bixbyite In2O3 (Ia-3), interstitial F next to interstitial F, charge -1, spin 1/2, about C1 symmetry, nucleus: In with 6 O at 2.07 to 2.21 Å, 2.13 Å from the atom with the most spin by r2SCAN on HSE06 geometries -> C<sub>Q</sub>(¹¹⁵In) 169 MHz, Voronoi spin population of the atom -0.006 electrons
alpha-quartz SiO2 (P3221), interstitial Si, net spin 0 μB at charge +2 and 1 μB at charge +1, in a metastable form at charge +1 by HISS (remark: one vibration describes it poorly; such barriers missed their lab check, and real ones can be far lower) -> Marcus barrier for conduction-band electron capture by the +2 charge state 0.41 eV
amorphous InGaZnO4 (cooled at 3 K/ps), O atom (bonded to 1 In and 2 Ga; 2.77 Å from the defect) at an O vacancy holding two H (charge +2; as one H on metal and a hydroxyl; the missing O was bonded to 1 In, 1 Ga and 2 Zn; nearest metals Ga at 1.9 Å, Zn at 2.1 Å, Zn at 2.5 Å, In at 2.6 Å and Ga at 3.5 Å) by r2SCAN (remark: not checked against measurements; a learned potential made the glass; includes a lasting rearrangement of the glass; without the cell's charged background, about 0.2 eV higher per unit of positive charge; with the core hole its sign may differ) -> initial-state O 1s core-level binding energy shift relative to the O average in the defect-free film -0.07 eV, initial-state O 1s core-level binding energy shift relative to the same atom in the defect-free structure 0.26 eV
bare Co(0001), ordered monolayer of the thiol C2H6S (R-SH → RS* + ½ H2, R = ethyl), 3.81 molecules per nm², 1 per cell by optB88-vdW on rev-vdW-DF2 geometries (remark: not checked against measurements; noisy by about 0.05 eV) -> substrate workfunction (WF) before SAM deposition 5.23 eV
bare Ru(0001), ordered monolayer of the carboxylic acid C7H6O2 (R-COOH → RCOO* + ½ H2, R = phenyl), 4.54 molecules per nm², 2 per cell by rev-vdW-DF2 (remark: this kind of calculation missed its lab check) -> adlayer thickness from the outermost atom of the uncoated surface to that of the adsorbates, disregarding hydrogen 6.9 Å
aluminum-rich antiphase boundary in CsCl-type OsAl lying on (1 1 1) with a phase shift of 1/2[1 -1 1] by r2SCAN -> excess volume per area (against the perfect crystal with as many atoms) 0.21 Å, closest Al-Al approach 2.69 Å, minimum Al–Os separation 2.53 Å, closest Os-Os approach 2.54 Å
Hf-substituted anatase TiO<sub>2</sub> (1 Hf on Ti sites per 8 formula units), P-42m phase, (101) film, biaxial strain of 0% by r2SCAN+rVV10 (remark: not checked against measurements) -> strain-induced energy change ΔE from the zero-stress state 0.0 meV per formula unit, average biaxial stress (+ tensile, − compressive) 0.0 GPa
gaseous TiCl2(NH3)⁺, doublet, cation of: amminedichlorotitanium by ωB97X-D3(BJ) -> net atomic charge of titanium in the Hirshfeld scheme 0.72 e, Hirshfeld net atomic charge on each chlorine -0.07 e, net Hirshfeld charge on coordinated NH₃ 0.41 e, Hirshfeld spin on Ti 0.99, Hirshfeld N<sub>α</sub> − N<sub>β</sub> for each Cl atom -0.01, Hirshfeld spin population on coordinated ammonia 0.03
m-phase HfO<sub>2</sub> (P21/c) with a cerium content of 6.25% of all cations, polar-phase (111) in-plane lattice, ε<sub>∥</sub> = 0%, this phase in its lowest-energy epitaxial orientation, single quasirandom Hf<sub>30</sub>Ce<sub>2</sub>O<sub>64</sub> supercell by r2SCAN+rVV10 (remark: not checked against measurements; the monoclinic phase is strongly distorted) -> energy above the polar Pca2_1 film 46.0 meV per formula unit
gas-phase ion-pair formation e⁻ + nHexNH2 → CH3CH2CH2CH2CH2⁻ + CH2NH2⁺ + e⁻, parent molecule: hexylamine by PBE0-D3(BJ)//ωB97X-D3(BJ) (remark: not checked against measurements) -> minimum energy thermochemically required for the reaction at 0 K 9.87 eV
Al<sub>2</sub>O<sub>3</sub> on GaAs(001) (Ga-term.), Al atom (bonded to 6 O at 1.78 to 2.25 Å; 4.3 Å into the amorphous Al2O3 from the interface) in a stack by r2SCAN ΔSCF on HSE06 geometries (remark: atoms' shifts narrowly missed their lab check; one small model of the interface; the frozen core made Al's shifts 12% off in test molecules) -> ΔE<sub>B</sub>(Al 2p) referenced to the average line position inside the a-Al<sub>2</sub>O<sub>3</sub> layer -0.20 eV
RuAl (Pm-3m), Hf at the Ru position by RPBE (remark: not checked against measurements; may not be converged with the cell's size) -> formation energy relative to the most stable Hf site in the extreme Ru-rich limit, where a native defect has zero formation energy 2.53 eV, formation energy relative to the most stable Hf site in the extreme Al-rich limit, where a native defect has zero formation energy 0.45 eV, formation energy above that of the most favorable Hf site, for chemical potentials at the middle of their allowed range 1.49 eV